DFT results

* amorphous In-Ga-Zn oxide (In:Ga:Zn = 4:2:3), O atom (neighbours Ga at 1.87 Å (which has 4 O), In at 2.22 Å (6 O), In at 2.32 Å (6 O)), defect-free, quenched sample 1, 1 eV broadening, energy scale calibrated to ZnO's measured peak: r2SCAN with half a core hole (remark: such values missed their lab check; a learned potential made the glass) O K-edge XANES onset energy at σ = 0.25 Mb 531.26 eV, O K-edge absorption centroid position in the 528–548 eV window 537.99 eV, oxygen K-edge absorption peak energy (1st of 2 peaks) 533.1 eV, O K-edge XAS peak position (peak 2 of 2) 536.5 eV
* aqueous cleavage of the Si-O bond of Si(C3H7)(OH)2-OSiH3 (a cluster model of a low-k film or a silane's monolayer) by acid hydrolysis with H3O⁺, microsolvated by 3 extra waters, 1 mol/L etchant, associative route: ωB97M-V/SMD//B3LYP-D4 (remark: this method missed its lab check; probably too high, as the hydronium must stay beside the bond) ΔG of the reactant complex vs. separated reactants (25 °C) 31.8 kJ mol⁻¹, G(adduct intermediate) − G(separated reactants) at 25 °C 89.3 kJ mol⁻¹, free energy of the second transition state (Si–O bond breaking and hydrogen transfer) with respect to the isolated reactants at 25 °C 89.4 kJ mol⁻¹, ΔG of the product complex vs. separated reactants (25 °C) 50.9 kJ mol⁻¹
* Ti substituting for Si at the asymmetric 82° grain boundary (-1 3 -2)/(-1 0 1) in C54 TiSi2, lowest arrangement found, 9.93 antisite atoms per nm², with a the shortest axis and c the longest: LAK + Landauer transport (remark: the same calculation in r2SCAN missed its lab check on pure metals' clean boundaries; includes any change in the boundary's own structure; a lower structure may exist; may depend on the cell's size) Δγ_GB (specific resistance change from the clean GB) 1.36 fΩ m²
* TaN (space group Fm-3m): DFT-r2SCAN (remark: in r2SCAN the structure is unstable, or nearly so, even before it's strained) length of lattice vector a 4.396 angstrom [measured: a = 4.336 Å (δ, fcc)]
* pristine Ir(111), C atom (in CH; bonded to H, and to 3 Ir of the surface) of reacted CH2 (split into CH (on Ir) and H (on Ir)), surface concentration Γ = 0.98 nm⁻²: r2SCAN ΔSCF on r2SCAN+rVV10 geometries (remark: other products may be lower) C 1s XPS peak position on a Fermi-referenced binding-energy scale calibrated with one measured line 283.69 eV
* Ru(PhEt)(chd) adsorbed on Ru(0001) precovered with 7.5 O per nm², 1.59 nm² cell, PhEt: ethylbenzene, chd: 1,3-cyclohexadiene: rev-vdW-DF2 nearest-neighbour C_ads–Ru_surf distance 2.23 angstrom, longest carbon-carbon bond length in the adsorbate 1.54 angstrom, max. Ru-C bond length (adsorbate) 2.32 angstrom
* Rh(111) with 6.0 Cl per nm² on its terrace, etch step *RhCl2 + *Cl → RhCl3(g) (the Rh is an adatom, and takes Cl from the terrace), 0.99 nm² cell: RPBE//r2SCAN+rVV10 (remark: not checked against measurements; its electronic state is in doubt; r2SCAN+rVV10's magnetism here may be an artefact; the open-shell product is less sure) ΔE_des of the gaseous product 1.35 eV, product desorption energy from the most stable adsorption geometry found 1.47 eV
* gas-phase ion-pair formation e⁻ + SnMe2(OMe) → SnMe2⁺ + OCH3⁻ + e⁻: CCSD(T)//ωB97X-D3(BJ) (remark: not checked against measurements) reaction threshold energy from thermochemistry at 0 K 8.52 eV
* AlH2(N(CH3)3) adsorbed on the Pt(111) surface: rev-vdW-DF2 (remark: this method missed its lab check; a pose with a barely broken bond is lower; some starts fell apart, so it may be short-lived) ΔE_form (ref. Al(s), CH4(g), NH3(g), H2(g)) 2.27 eV
* beta-Si3N4, H interstitial (H_i), -1 charge state, excluding phonon scattering by free carriers, isotropic average: HSE06 (partly with r2SCAN force constants) + T-matrix and Boltzmann transport (remark: the same calculation in r2SCAN missed its lab check on dopants that give free carriers; the defect's scattering is probably a little low; this method makes the pure crystal's conductivity far too high; a defect's relative effect may be much too large) defect density threshold for 10% suppression of κ_ph at room temperature 1.9e+19 cm⁻³, defect density threshold for 50% suppression of κ_ph at room temperature 2.9e+20 cm⁻³
* dissociation of MoO2(NH3)Br2* into MoO2Br2* and NH3* on Mo/N-terminated β-Mo2N(001): harmonic transition-state theory on r2SCAN+rVV10//rev-vdW-DF2 (remark: the same calculation in rev-vdW-DF2 missed its lab check on barriers) log₁₀ of the forward rate constant k_f (s⁻¹) at 200 °C 4.0, log₁₀ of the forward rate constant k_f (s⁻¹) at 300 °C 5.7, log₁₀ of the forward rate constant k_f (s⁻¹) at 400 °C 7.0
* amorphous Ta2O5 surface bearing 4.7 OH groups per nm², reaction [C4H9S]* + MoCl5 → Cl* + [C4H9S]MoCl4 at a full inhibitor layer of butanethiol (bound by BuSH + OH* → C4H9S* + H2O; 3.1 per nm²), less one molecule per cell,, 1.27 nm² surface unit cell, gas-phase pressure of 10 Pa: transition-state theory on optB88-vdW//r2SCAN+rVV10 (remark: not checked against measurements; one patch of a glass that a learned potential made; the slab has a lower form; with estimated vibrations) log10 γ (γ = reaction probability per collision) at 400 °C 0.0
* gaseous GaC3H7S2 in the saturated vapor over solid Ga2(C2H4S2)2(Me)2 (C2H4S2 has SMILES [S-]CC[S-]), molecular solid, space group: P-1, formula units per primitive cell: 1: r2SCAN-D4//rev-vdW-DF2 (remark: the same calculation in rev-vdW-DF2 missed its lab check on differences between like compounds; melting and decomposition are ignored; this method overstates metal-organics' vapor pressures, on average over tenfold; a free molecule has an imaginary mode) y_i at T_sat(1 Torr) 0.061
* an isolated pair of neutral Ni and Pb atoms, lowest electronic state found, relative to the separate atoms: scalar-relativistic CCSD(T) (remark: not checked against measurements; lacks spin-orbit coupling, which matters here) E_int at R = 1 Å 193.1 eV, E_int at R = 1.1 Å 122.4 eV, E_int at R = 1.5 Å 19.03 eV, E_int at R = 1.6 Å 11.04 eV, E_int at R = 1.8 Å 2.579 eV, E_int at R = 2 Å -0.780 eV
* proton dissociation step [Ni(OH)(H2O)5]^2+ <=> [Ni(OH)2(H2O)4]^+ + H^+ in water: ωB97M-V/SMD//B3LYP-D4 with no outer waters and a literature proton hydration energy (remark: this method missed its lab check; the method's mean absolute error on like measurements is 4.1 log units; a ligand is largely a radical, so the oxidation state is only formal) pKa (25 °C) 1.2, Δ_rG⦵(25 °C) 6.7 kJ mol⁻¹
* interstitial O in amorphous In-Ga oxide (In:Ga = 1:5), at a site where it rests at charge 0 as a peroxide ion, with O bonded to Ga at 1.96 Å, Ga at 1.98 Å, and O bonded to In at 2.06 Å, In at 2.26 Å: HSE06 (relaxed in HSE06) (remark: a learned potential made the glass; not checked against measurements, and a related check on crystals missed; the RPA puts such levels lower in energy; one site in one model) E_CBM - E(0/-2) 1.42 eV
* gaseous triisobutylaluminium (Al(iBu)3), Al atom (bonded to 3 C), free molecule: PBEsol ΔSCF on r2SCAN+rVV10 geometries (remark: its lab check passed, but lacked some of these elements) Al 2p3/2 BE shift from Al with 3 bonded Cl neighbors in AlCl3 vapor -3.76 eV
* third intermediate in the aqueous cleavage of the Si-N bond of Si(NH2)2(OH)-N(SiH3)2 (a cluster model of silicon nitride) by HF with H3O⁺, 3 further explicit waters, etchant at 1 mol/L, its parts already together, associative path; at this point: adduct: ωB97M-V/SMD//B3LYP-D4 Wiberg bond index (WBI) for the Si-N bond to the departing group 0.64, intrinsic atomic orbital (IAO) charge on the Si center 1.80 e, q_IAO(leaving N) -1.33 e, Si-F WBO (newly formed bond) 0.50
* amorphous InGaZnO4, Ga atom (bonded to 4 O; 3.48 Å from the defect) at an O vacancy (charge +2; the missing O was bonded to 1 In, 2 Ga and 1 Zn; nearest metals Ga at 2.2 Å, Ga at 2.2 Å, In at 2.3 Å, Zn at 2.7 Å and In at 3.3 Å): HSE06 on r2SCAN geometries (remark: such values missed their lab check; a learned potential made the glass; the sign means little, as η is near 1) ⁷¹Ga quadrupolar coupling constant C_Q 14.7 MHz
* polar orthorhombic (Pca21) Hf0.5Zr0.5O2 with Ge on 6.25% of the cation sites, (111) epitaxial film, biaxial strain of -1%, alloy modelled by one Hf15Zr15Ge2O64 SQS, spatially uniform switching via a tetragonal structure: r2SCAN+rVV10 (remark: this method missed its lab check; the tetragonal structure is distorted; real films switch at far lower fields) homogeneous-switching coercive field from the path's steepest slope, forward 8.1 MV/cm, intrinsic switching field from the maximum slope of the energy path, backward 9.1 MV/cm
* In interstitial in a-Si2N2O, mean of per-cell minimum-energy sites: HSE06 on r2SCAN geometries (remark: not checked against measurements; a learned potential made the glass; the guest binds to a flaw of the glass in some cells) E(+3/+2) - E_VBM 0.26 eV, E(+2/+1) - E_VBM 0.52 eV
* MoF5(a) → MoF4(a) + F(a) on the Mo(110) facet: r2SCAN+rVV10//rev-vdW-DF2 (remark: the same calculation in rev-vdW-DF2 missed its lab check; it probably has a faster way to split) activation energy (E_a) relative to the adsorbed reactant state 0.08 eV, saddle-point energy with respect to the gaseous reactant -4.44 eV
* gaseous ZnCl(O2CH), name: chloro(formato)zinc: binary-encounter-Bethe (BEB) theory on Hartree-Fock orbitals with an ωB97M-V threshold (remark: not checked against measurements) electron collisional ionisation rate coefficient in a Maxwellian plasma with kT_e = 2 eV 1.4e-16 m³/s, electron collisional ionisation rate coefficient in a Maxwellian plasma with kT_e = 3 eV 1.3e-15 m³/s, electron collisional ionisation rate coefficient in a Maxwellian plasma with kT_e = 5 eV 1e-14 m³/s, electron collisional ionisation rate coefficient in a Maxwellian plasma with kT_e = 10 eV 5.8e-14 m³/s
* gaseous Bi(SH)⁺, doublet, cation of: (sulfanyl)bismuth: ωB97X-D3(BJ) harmonic frequency 1 of 3 (lowest to highest) 415 1/cm, harmonic frequency 2 of 3 (lowest to highest) 696 1/cm, harmonic frequency 3 of 3 (lowest to highest) 2704 1/cm